DFT results

Compound & Symmetry & Theory & Result \\
\hline
La1 O3 Pd1 & Pnma, No. 62 & r2SCAN meta-GGA & formation energy -2.15 eV per atom \\
Zr$_3$BN & #63 & r2SCAN meta-GGA & density 6.60 g/cm³; energy above competing phases 74 meV/atom; cohesive energy 6.68 eV/atom; states at Fermi level 0.54 per eV per atom \\